DFT results

Q: What does r²SCAN ΔSCF on r²SCAN+rVV10 geometries give for a surface N atom (bonded to 2 H and Si, and to In of the adsorbate; donating an H bond to N; 0.1 Å above the adsorbate-free surface's top heavy atom) beside reacted InMe3 (split into C2H6In (on N) and CH3 (on Si)) on amorphous Si3N4 with 4.3 NH2 and 4.3 NH per nm² (coverage 0.86 per nm²) (remark: its lab check passed, but had no case like this; one small patch, and a learned potential made the glass; the surface is metastable, as it has a lower form; other products may be lower)?
A: The N 1s XPS binding energy referred to the vacuum level of the surface before adsorption and calibrated to a single measured peak is 403.64 eV, the N 1s core-level shift with respect to the substrate line is 2.62 eV, the N 1s initial-state shift vs. the substrate line is 2.02 eV and the final-state (screening) contribution to the N 1s binding energy shift from the substrate line is 0.60 eV.